| crystal | symmetry | case | method | result |
|---|---|---|---|---|
| (110)-oriented Ti₅NbCo₄ surface | P4/mmm | 4.2 Å film | PBEsol+DMFT | largest long-lived d-shell local moment in the paramagnetic state 0.153 Bohr magnetons; largest instantaneous d-shell magnetic moment 1.810 Bohr magnetons; quasiparticle mass renormalisation 1.251 |
| NiAs-type SnCu | - | Pd substituting for Sn (Pd_Sn), 25% Pd | HISS | average DOS within approximately ±0.4 eV of the Fermi level 0.344 states/eV per atom |